Calculations on Y4PoTe5 (space group Cm) with r2SCAN+rVV10 yield a net moment of 0.00 μB/atom.